Calculated properties

compound & system & functional & electric dipole moment at an internuclear distance of 1.3 Å [D] & electric dipole moment at an internuclear distance of 1.4 Å [D] & electric dipole moment at an internuclear distance of 1.5 Å [D] \\
\hline
an isolated pair of neutral O and Mg atoms & lowest electronic state found, positive if the Mg end is positive & scalar-relativistic r2SCAN & 4.05 & 4.90 & 5.43 \\